{"compound": "PtNbS4", "system": "sheet, biaxially strained in plane by +4.8%", "method": "vdW-DF-C09", "energy difference ΔE with respect to the unstrained lattice [meV per atom]": 35.58, "mean in-plane 2D stress (positive = tensile) [N/m]": 3.300}